compound & space group & system & functional & remark & result & expt. \\
\hline
monoclinic Cd4ZnS2Te3 & Cm, monoclinic & neutral sulfur-on-tellurium antisite defect (S_Te) (next to 3 Cd and 1 Zn), cell size N_atoms = 30 & GGA-PBE & - & mean outward shift of the defect site's first shell of neighbours -0.227 Å; largest shift of a host atom 0.277 Å & - \\
trigonal Hf3Nb3Al2C4 & P-3m1, trigonal & silicon-for-carbon substitution (Si_C) (next to 6 Nb), 1/12 substitution & GGA-PBE & - & lattice constant a 3.245 Å; lattice constant c 19.47 Å; mean distance from the doped site to its 6 nearest neighbours 2.437 Å; change in volume per atom 2.464 % & - \\
C54 TiSi2(001) & Fddd, orthorhombic & 8.5 Å thick & SevenNet-l3i5 (machine-learned potential) & - & surface energy 1.62 J/m² & - \\
rhombohedral GaBSb2 & R3m, rhombohedral & neutral antimony-on-boron antisite defect (Sb_B), 28-atom supercell, referenced to the pure elements & MACE-MPA-0 (machine-learned potential) & - & formation energy -0.75 eV & - \\
4H-ZnS(11-20) & - & 5.8 Å thick & MACE-MPA-0 (machine-learned potential) & - & surface energy 0.45 J/m² & - \\
monoclinic PtNiSi2 & Pm, monoclinic & - & AM05 & - & calculated band gap 0.00 eV & - \\
tetragonal Mg2SnSiN4(100) & I-4, tetragonal & 9.4 Å thick & PBE+D3 & - & calculated smallest direct gap 0.208 eV & - \\
rhombohedral NaTaN2 & R-3m, rhombohedral & - & SevenNet-0 (machine-learned potential) & - & volume 12.2 Å³ per atom & - \\
orthorhombic ordered Mg0.75Zn0.25O & Amm2, orthorhombic & - & GGA-PBE & - & density 3.291 g/cm³; mean distance to the nearest neighbour 1.970 Å; lattice constant a 3.295 Å; lattice constant b 7.888 Å; lattice constant c 7.856 Å; mean distance from Zn to its 4 nearest neighbours 2.012 Å & - \\
L11 PtAg & R-3m, rhombohedral & neutral vacant platinum site (Va_Pt), cell size N_atoms = 32 & GGA-PBEsol & - & density of states within about 0.4 eV of the Fermi level 0.492 states/eV per atom & - \\
trigonal InGaPAs(11-20) & P3m1, trigonal & 8.1 Å thick & GGA-PBE & - & ionization energy 5.27 eV & - \\
orthorhombic Sr2Cu2SiGe & Pmm2, orthorhombic & neutral silicon interstitial (Si_i), cell size N_atoms = 24 & GGA-PBEsol & - & density of states within about 0.4 eV of the Fermi level 0.468 states/eV per atom & - \\
rhombohedral ordered Rb0.5K0.5H(11-20) & R-3m, rhombohedral & 8.3 Å thick & PET-OMAD-S (machine-learned potential) & - & surface energy 0.27 J/m² & - \\
monoclinic B4PN3 & Cm, monoclinic & - & DFT-LDA & - & mean distance from N to its 4 nearest neighbours 1.623 Å; mean distance from P to its 4 nearest neighbours 1.810 Å & - \\
orthorhombic Zr2CoFeIn & Cmmm, orthorhombic & - & PET-OMat-S (machine-learned potential) & - & bulk modulus 125 GPa & - \\
BiSbTe3 & P2/m & sheet, 2 layers & PBE+D3 & - & ionization energy 4.20 eV & - \\
orthorhombic ZrPtGe2 & Pmn2_1, orthorhombic & - & GGA-PBEsol & - & lattice constant a 4.074 Å; lattice constant b 6.189 Å; lattice constant c 5.513 Å; density 10.31 g/cm³; mean distance to the nearest neighbour 2.587 Å; shortest distance between two atoms 2.531 Å & - \\
trigonal Si3CGe2 & P3m1, trigonal & neutral carbon-on-germanium antisite defect (C_Ge) (site 1 of 2), cell size N_atoms = 24 & GGA-PBEsol & - & mean outward shift of the defect site's first shell of neighbours -0.319 Å; largest shift of a host atom 0.325 Å & - \\
InSb-I(110) & - & 4.7 Å thick & GGA-PBE & - & electron affinity 3.78 eV & electron affinity = 4.59 eV (single crystal, (110) face, photoelectric threshold minus gap) \\
CsLaNF & R3m & S substituting for N, 1 in 7 & PBEsol+D3(BJ) & doubtful & net spin moment of the cell 0.488 μB; largest spin moment on one atom 0.013 μB & - \\
In2TeSe & R3m & sheet, 3 layers & r2SCAN+rVV10 & doubtful & ionization energy 5.60 eV & - \\
RuO2 & P42/mnm & neutral C interstitial, 24-atom cell, O-rich & DFT-LDA & doubtful: it includes the strain energy of another functional's geometry & formation energy 3.30 eV & - \\
rhombohedral Sb(10-11) & - & 14.4 Å thick & DFT-LDA & - & work function 4.54 eV & Sb (rhombohedral, R-3m): work function = 4.55 eV \\
orthorhombic Cs2PtCl3F3 & Fmm2, orthorhombic & neutral vacant chlorine site (Va_Cl) (site 2 of 2), 36-atom supercell, referenced to the pure elements & GGA-PBEsol & - & formation energy 2.12 eV & - \\
orthorhombic CdZn3S2Se2 & Cmm2, orthorhombic & neutral vacant zinc site (Va_Zn) (site 2 of 2), cell size N_atoms = 32 & RPBE & doubtful: the moment doesn't fit the electron count, so bands are partly filled on this k-mesh & net spin moment of the cell 0.888 μB; largest spin moment on one atom 0.265 μB & - \\
hexagonal ordered NiAs0.5Sb0.5(11-20) & P-6m2, hexagonal & 5.6 Å thick & r²SCAN & - & density of states within about 0.2 eV of the Fermi level 0.645 states/eV per atom & - \\
ecandrewsite (ZnTiO3) & - & - & PW91 & - & calculated band gap 3.04 eV & band gap = 3.1 eV \\
hexagonal NbWC2 & P-6m2, hexagonal & neutral vacant tungsten site (Va_W), 32-atom supercell, referenced to the pure elements & r²SCAN & - & formation energy 2.37 eV & - \\
monoclinic TiIrSi2 & P2_1/m, monoclinic & - & r²SCAN & - & volume 14.2 Å³ per atom & - \\
monoclinic ordered Zr0.2Ti0.8N(100) & C2/m, monoclinic & 13.1 Å thick & BLYP & - & calculated band gap 0.00 eV & - \\
TlSe-type TlInS2(100) & - & 7.7 Å thick & r2SCAN+rVV10 & - & surface energy 0.34 J/m² & - \\
ε-TaN(10-10) & P-62m, hexagonal & 15.1 Å thick & AM05 & doubtful: it includes the strain energy of another functional's geometry & surface energy 3.76 J/m² & - \\